{"compound": "heavily doped InGaZnO₄ (R3m) in which 3.1×10²¹ lead atoms per cm³ replace 25% of the indium atoms", "system": "periodically doped crystal, Ga and Zn segregated by layer, neutral dopants, cell held at the pristine r2SCAN size and shape, no spin-orbit interaction", "method": "LAK on r2SCAN geometries", "remark": "not checked against measurements; its carriers are neither clearly free nor bound", "magnetic moment per dopant [μB]": 0.64, "magnetic moment on Pb [μB]": 0.23, "magnetic moment on Pb's neighbors [μB]": 0.43}
{"compound": "inward diffusion of N at the Si-terminated NiSi2(111) surface", "system": "the most weakly bound atom of an adsorbed layer of 5.9 N atoms/nm² (3 per cell), with the others left on the surface, from its most stable site on the surface to that up to 2.58 Å deep", "method": "RPBE on rescaled rev-vdW-DF2 geometries", "remark": "not checked against measurements; the layer reconstructs the surface, and other reconstructions may be lower; a whole plane shifted sideways, so it may depend on the slab's size; the saddle leads to a state with a displaced host atom", "overall barrier (without zero-point energy) [eV]": 1.41}
{"compound": "oxygen vacancy close to the interface between SiO₂ and the polar faces of 4H-SiC (model 3)", "system": "1.1 Å inside the amorphous SiO₂ layer from interface 1, which it forms with the Si face ((0001)) of 4H-SiC, at a site with 2 bonds to Si", "method": "DFT-r2SCAN", "remark": "one site in one model; one charge is only metastable; the same calculation in HSE06 missed its lab check", "transition level above valence band of 4H-SiC (0/-1) [eV]": 3.05}
{"compound": "amorphous oxide of In and Zn in the atomic ratio 1:1", "system": "O atom (bonded to 4 In; 3.69 Å from the defect) at an O vacancy holding two H (charge +2; as one H on metal and a hydroxyl; the missing O was bonded to 2 In and 2 Zn; nearest metals Zn at 1.9 Å, In at 2.1 Å, Zn at 2.6 Å, In at 3.0 Å and In at 3.6 Å)", "method": "HSE06 on r2SCAN geometries", "remark": "such values missed their lab check; a learned potential made the glass", "quadrupole coupling C_Q of ¹⁷O [MHz]": -2.67}